According to r2SCAN+SOC, In2Pu (#191) (remark: not the ground state) has a density of states N(E) averaged over approximately E_F ± 0.2 eV of 1.199 states/eV per atom, a highest spin moment of any atom of 5.319 μ_B and a largest orbital moment magnitude on any atom of 1.396 μ_B.

According to DFT-LDA, NpSi2 (C2/c) (+3% biaxial strain in the (001) plane) has a magnetization M of 0.00 μB/atom.

At the DFT (PBEsol) level, Ga5Fe2Ba (#71) shows an incompressibility of 63 GPa.

According to PBEsol+SOC, CeLi2Zn3 (P6/mmm) has a density of states N(E) averaged over approximately E_F ± 0.2 eV of 1.621 states/eV per atom, a highest spin moment of any atom of 0.682 μ_B and a largest orbital moment magnitude on any atom of 0.727 μ_B.

At the HSE06 hybrid DFT level, Cu2W3Ta (#65) (+1.5% uniaxial strain parallel to [010]) shows a density of states N(E) averaged over approximately E_F ± 0.2 eV of 0.565 states/eV per atom, an energy relative to the unstrained structure of 2.819 meV/atom and a uniaxial stress σ (positive in tension) of 4.166 GPa.

According to DFT (PBEsol), NiCo6Ru (#123) has an incompressibility of 245 GPa.

According to HSE06 hybrid DFT, KSbF6 (R-3) has a calculated smallest direct gap of 7.632 eV, a directional harmonic mean hole mass ⟨1/m_h*⟩⁻¹ of 5.257 m_e, a Voigt–Reuss–Hill shear modulus of 4.76 GPa, a polycrystalline Young's modulus (Hill) of 12.59 GPa, a c11 of 20.30 GPa and a c12 of 11.32 GPa.

At the SCAN level, AuZn2Ge (P4/mmm) shows a heat of formation of 0.00 eV/atom.